Calculated properties

Calculations on SnCaNa2O4 (space group C2/m) (under biaxial strain of -0.8% in the (010) plane) with PET-OMAD-S (machine-learned potential) yield an atomic volume of 12.6 Å3/atom.